Compound; Symmetry; Functional; Remark; Highest optical phonon frequency at Γ [cm^-1]
Cu2GeSe3 (copper germanium selenide); #36; SevenNet-0 (machine-learned potential); without LO-TO splitting; 243
HfTiNbSi6; Imm2; DFT (PBEsol); without LO-TO splitting; 339
CNZr4; #109; DFT (PBEsol); without LO-TO splitting; 605
As2In5NP2; #8; SevenNet-l3i5 (machine-learned potential); without LO-TO splitting; 400
Au5Cu4; #139; EAM (force field); "doubtful: it relaxed to a cell whose proportions differ from the given one's by over 8%; without LO-TO splitting"; 170
Bi2O2Sr2Te3; #12; DFT (PBEsol); without LO-TO splitting; 492
Ni3PtSc4; #166; DFT (PBEsol); without LO-TO splitting; 267
Mo2TaW; #123; PET-MAD-S 1.6 (machine-learned potential); without LO-TO splitting; 244
Cu2Ga2MgSr; #164; DFT (PBEsol); without LO-TO splitting; 266
S4Se6Sn3Ti2; #8; rVV10; without LO-TO splitting; 317
BaPdZn2; #160; DFT (PBEsol); without LO-TO splitting; 202
F6MgMn2; #148; DFT (PBEsol); without LO-TO splitting; 506
LaIr2GeSi; I4mm; PET-OMAD-S (machine-learned potential); without LO-TO splitting; 377
CaGa3Ir; #107; PET-MAD-S 1.6 (machine-learned potential); without LO-TO splitting; 236
La2Zn2Zr3; #160; DFT (PBEsol); without LO-TO splitting; 207
CaGeIr2Si; #107; PET-OMat-S (machine-learned potential); without LO-TO splitting; 395